## substitutional Pd at the Ni site 0.2 Å below the Al/Ni-terminated NiAl(110) surface
RPBE on rescaled rev-vdW-DF2 geometries results
remark: the same calculation in rev-vdW-DF2 missed its lab check on pure metals
Pd_Ni defect formation energy (μ_Pd from solid Pd, μ_Ni from ferromagnetic bulk Ni): -0.73 eV
energy change on moving the impurity to this site from an equivalent site 4.2 Å below the surface: -0.52 eV